## rhombohedral Zr2CoAl3 [R-3m]
r2SCAN meta-GGA results
modulus of rigidity: 96.1 GPa
elastic modulus (E): 229 GPa
Poisson's ratio (μ): 0.19
calculated density: 5.34 g/cm3
K: 125 GPa
A_U: 0.00

## tetragonal LaMg2PtSi [I4mm]
r2SCAN meta-GGA results
modulus of rigidity: 36.9 GPa
elastic modulus (E): 95.7 GPa
Poisson's ratio (μ): 0.30
calculated density: 6.33 g/cm3
K: 78.9 GPa
A_U: 0.18